Simulation summary

With DFT (PBE), we obtain for the (001) surface plane of B20 cobalt monosilicide [P213] (8.8 Å slab) (remark: doubtful: it includes the strain energy of another functional's geometry) a surface formation energy of 1.87 J/m^2.
Calculations on the (11-20) surface of RuNiGe4 [R-3m] (4.1 Å film) with PET-OMat-S (machine-learned potential) yield a surface formation energy of 0.88 J/m^2.
With DFT-LDA, we obtain for the (010) surface plane of GaAlAs2 [Cm] (10.0 Å slab) (remark: doubtful: it includes the strain energy of another functional's geometry) a surface formation energy of 0.78 J/m^2.
Calculations on the (001) surface of rock-salt PbSe [Fm-3m] (12.2 Å film) with PET-OMat-S (machine-learned potential) yield a surface formation energy of 0.13 J/m^2.
With DFT-LDA, we obtain for the (010) surface plane of K2Au2GeSe4 [Fddd] (10.5 Å slab) (remark: doubtful: it includes the strain energy of another functional's geometry) a surface formation energy of 0.27 J/m^2.
With PET-MAD-S 1.6 (machine-learned potential), we obtain for the (10-10) surface plane of Sn2PbS3 [P-3m1] (3.6 Å slab) a surface formation energy of 0.39 J/m^2.
Calculations on the (100) surface of CuSnO2 [P4/nmm] (7.6 Å film) with DFT (PBE) (remark: doubtful: it includes the strain energy of another functional's geometry) yield a surface formation energy of 0.41 J/m^2.
With PET-OMat-S (machine-learned potential), we obtain for the (11-20) surface plane of TiSiC2 [P63mc] (4.8 Å slab) a surface formation energy of 1.80 J/m^2.